Simulation summary

formula & space group & system & method & remark & isotropic ⁶⁷Zn hyperfine coupling a [MHz] & axial ⁶⁷Zn hyperfine coupling b (A∥ = a + 2b) [MHz] \\
\hline
wurtzite zinc monoxide & P63mc, No. 186 & oxygen-site fluorine complexed with a zinc vacancy defect, charge +1, spin 1, about Cs symmetry, nucleus: Zn with 4 O at 1.94 to 2.00 Å, 2.0 Å from the atom with the most spin, mean of 2 alike & DD-PBE0 on HSE06 geometries & the isotropic part lacks core polarization & -9.40 & -0.93 \\